Simulation summary

Calculations on the initial uptake of methoxo(methyl)bis(methylcyclopentadienyl)hafnium with no inhibitor on bare W(110) vs. a-SiO2 (4.1 OH/nm²) (precursor partial pressure 10 Pa) with transition-state theory on rev-vdW-DF2//r²SCAN+rVV10 (no better than guessing on published processes) (remark: this method missed its lab check on sticking probabilities; first steps on ideal surfaces, not a film's selectivity; one patch of a glass that a learned potential made; the reference surface relaxed to a lower form; the slab has a lower form; this approach missed its lab check on selectivity; uptake on W(110) may be too high) yield a log10 of the uptake rate on W(110) over that on SiO2 (150 °C) of 0.1, a log10 of the uptake rate on W(110) over that on SiO2 (250 °C) of 0.9 and a log10 of the uptake rate on W(110) over that on SiO2 (350 °C) of 1.9.